DFT results

Crystal  Symmetry  Theory  Result
YScH2Br4  Pm  r²SCAN+rVV10  net spin moment 0.00 μB/atom
Ca₉Ge  P3̄1m, trigonal  r2SCAN  calculated energy band gap 0.00 eV
rubidium dititanate  R32, rhombohedral  r2SCAN  energy above the lowest-energy combination of other phases 51 meV per atom
RuCuAl₂  Fm3̄m, cubic  r2SCAN  volume 13.1 Å³/atom